Task: estimate the r2SCAN result for the (11-20) surface of Zr4SnC2Sb (space group P-6m2) (6.7 Å film).
Answer: average nearest-neighbour interatomic distance 2.386 Å, film thickness (nucleus to nucleus) 5.827 Å and shortest interatomic contact 2.158 Å

Q: What does HSE06 give for the (010) facet of YCaO2Cl (space group C2/m, monoclinic) (thickness t = 5.9 Å)?
A: The average nearest-neighbour interatomic distance is 2.281 Å, the film thickness (nucleus to nucleus) is 4.323 Å and the shortest interatomic contact is 2.119 Å.

Task: estimate the r2SCAN result for the (110) facet of Cu2LiSi (space group Fm-3m, cubic) (thickness t = 4.0 Å).
Answer: average nearest-neighbour interatomic distance 2.418 Å, film thickness (nucleus to nucleus) 3.223 Å and shortest interatomic contact 2.342 Å

Q: What does r2SCAN give for the (010) surface of RhCoCuAl3 (space group Amm2) (8.3 Å film)?
A: The average nearest-neighbour interatomic distance is 2.464 Å, the film thickness (nucleus to nucleus) is 6.676 Å and the shortest interatomic contact is 2.390 Å.

Task: estimate the PBEsol result for the (11-20) facet of Cu2Ni3Ru (space group P3m1, trigonal) (thickness t = 5.1 Å).
Answer: average nearest-neighbour interatomic distance 2.392 Å, film thickness (nucleus to nucleus) 3.682 Å and shortest interatomic contact 2.350 Å

Task: estimate the HSE06 result for the (11-20) facet of InZnAsSe (space group R3m, rhombohedral) (thickness t = 8.3 Å).
Answer: average nearest-neighbour interatomic distance 2.488 Å, film thickness (nucleus to nucleus) 7.138 Å and shortest interatomic contact 2.435 Å

Task: estimate the r2SCAN result for the (100) surface of HfPdNi (space group I4mm) (8.2 Å film).
Answer: average nearest-neighbour interatomic distance 2.595 Å, film thickness (nucleus to nucleus) 6.468 Å and shortest interatomic contact 2.501 Å

Q: What does r2SCAN give for the (001) facet of Mo2Nb2Zr (space group Cmcm, orthorhombic) (thickness t = 9.3 Å)?
A: The average nearest-neighbour interatomic distance is 2.707 Å, the film thickness (nucleus to nucleus) is 7.137 Å and the shortest interatomic contact is 2.579 Å.

Task: estimate the r2SCAN result for the (100) facet of CuPt2Ti (space group I4/mmm, tetragonal) (thickness t = 5.8 Å).
Answer: average nearest-neighbour interatomic distance 2.645 Å, film thickness (nucleus to nucleus) 4.026 Å and shortest interatomic contact 2.610 Å

Q: What does r2SCAN give for the (0001) facet of Al4CoIr2 (space group R-3m, rhombohedral) (thickness t = 6.6 Å)?
A: The average nearest-neighbour interatomic distance is 2.469 Å, the film thickness (nucleus to nucleus) is 4.866 Å and the shortest interatomic contact is 2.433 Å.

Q: What does r2SCAN give for the (100) facet of CoZrSi (space group P4/nmm, tetragonal) (thickness t = 9.3 Å)?
A: The average nearest-neighbour interatomic distance is 2.401 Å, the film thickness (nucleus to nucleus) is 7.694 Å and the shortest interatomic contact is 2.232 Å.

Task: estimate the HSE06 result for the (100) surface of Ni5O8 (space group C2/m) (4.5 Å film) (remark: not the ground state).
Answer: average nearest-neighbour interatomic distance 1.832 Å, film thickness (nucleus to nucleus) 3.108 Å and shortest interatomic contact 1.825 Å

Q: What does HSE06 give for the (010) facet of HgMgS2 (space group Cm, monoclinic) (thickness t = 10.3 Å)?
A: The average nearest-neighbour interatomic distance is 2.436 Å, the film thickness (nucleus to nucleus) is 8.603 Å and the shortest interatomic contact is 2.368 Å.

Task: estimate the PBEsol result for a film with its surfaces parallel to the (001) planes of SnPd2Ca (slab thickness of about 11 Å, indexed in the ordered cell, Ca atoms nearest the surface replaced with Sr).
Answer: average nearest-neighbour interatomic distance 2.759 Å, distance between the outermost atomic planes 8.972 Å and nearest-neighbour separation between a substitutional atom and the host film 2.988 Å

Task: estimate the PBEsol result for a (001) film of Y5InTe4 (about 9 Å thick (on the ordered crystal's own axes), with Tl for the outermost In).
Answer: average nearest-neighbour interatomic distance 2.967 Å, distance between the outermost atomic planes 6.439 Å and nearest-neighbour separation between a substitutional atom and the host film 2.995 Å

Task: estimate the r2SCAN result for the (101) facet of Ga4Ti2Sc (space group I4/mmm, tetragonal) (thickness t = 12.5 Å).
Answer: average nearest-neighbour interatomic distance 2.649 Å, film thickness (nucleus to nucleus) 10.71 Å and shortest interatomic contact 2.594 Å

Q: What does r2SCAN give for the (010) facet of Cu4Ru2La3 (space group C2/m, monoclinic) (thickness t = 8.4 Å)?
A: The average nearest-neighbour interatomic distance is 2.463 Å, the film thickness (nucleus to nucleus) is 7.189 Å and the shortest interatomic contact is 2.277 Å.

Task: estimate the r2SCAN result for the (101) facet of Sr5O4 (space group I4/m, tetragonal) (thickness t = 8.8 Å).
Answer: average nearest-neighbour interatomic distance 2.407 Å, film thickness (nucleus to nucleus) 7.713 Å and shortest interatomic contact 2.363 Å

Q: What does r2SCAN give for the (100) facet of ZnPdIrCa2 (space group Imm2, orthorhombic) (thickness t = 4.2 Å)?
A: The average nearest-neighbour interatomic distance is 2.600 Å, the film thickness (nucleus to nucleus) is 2.838 Å and the shortest interatomic contact is 2.392 Å.

Q: What does HSE06 give for the (100) facet of CoI2O6 (space group P21, monoclinic) (thickness t = 10.8 Å)?
A: The average nearest-neighbour interatomic distance is 1.825 Å, the film thickness (nucleus to nucleus) is 11.08 Å and the shortest interatomic contact is 1.763 Å.

Task: estimate the r2SCAN result for the (100) surface of BaGa (space group I4/mmm) (11.0 Å film).
Answer: average nearest-neighbour interatomic distance 2.966 Å, film thickness (nucleus to nucleus) 9.770 Å and shortest interatomic contact 2.398 Å

Q: What does PBEsol give for the (101) surface of GdFe2B2 (space group I4/mmm) (6.7 Å film)?
A: The average nearest-neighbour interatomic distance is 2.078 Å, the film thickness (nucleus to nucleus) is 5.099 Å and the shortest interatomic contact is 1.851 Å.

Task: estimate the r2SCAN result for the (100) facet of Al3V2 (space group P4/m, tetragonal) (thickness t = 9.0 Å).
Answer: average nearest-neighbour interatomic distance 2.555 Å, film thickness (nucleus to nucleus) 7.753 Å and shortest interatomic contact 2.401 Å

Task: estimate the PBEsol result for the (11-20) facet of Ga3InN2As2 (space group R3m, rhombohedral) (thickness t = 7.2 Å).
Answer: average nearest-neighbour interatomic distance 2.138 Å, film thickness (nucleus to nucleus) 7.208 Å and shortest interatomic contact 1.873 Å